compound; system; theory; remark; result
β-Si3N4(0001) with 6.0 NH2 and 6.0 NH per nm²; reaction N-H* + SiMe2Cl2 → N-SiMe2Cl* + HCl (first ligand exchange), 1.50 nm² cell; r2SCAN+rVV10; -; "top of the slab's occupied states referenced to vacuum before the step -4.24 eV; slab ε_LUMO referenced to the vacuum level (before reaction) -0.54 eV"
non-crystalline SiO2 bearing 4.1 surface OH groups per nm²; "reaction (O)2SiH(NMe2)* + H2O → (O)2SiH(OH)* + HNMe2 (co-reactant's ligand exchange; following O-H* + SiH(NMe2)3 → O-SiH(NMe2)2* + HNMe2 and then O-H* + O-SiH(NMe2)2* → (O)2SiH(NMe2)* + HNMe2; the grafted Si is bonded to two O of the surface), simulation box cross-sectional area: 1.45 nm2"; r2SCAN+rVV10; one patch of a glass that a learned potential made; "energy of the slab's highest occupied state with respect to vacuum after reaction and desorption of any gaseous byproduct -8.51 eV; lowest unoccupied orbital energy of the slab on the vacuum scale after the step, once any gaseous product has left -2.05 eV; difference in surface-normal dipole per cell, reacted surface without any gaseous product minus the step's starting surface (positive towards the vacuum) -0.41 e Å"